mixed H/Br-terminated Si(111), made from the one-H-per-top-Si-atom surface by replacing 5.2 H per nm² with Br, removal of one surface atom as SiBr(g), 1.15 nm² cell by r²SCAN+rVV10 (remark: not checked against measurements; an upper bound) -> removal energy at the easiest site found, with any ligands taken from the surface 6.32 eV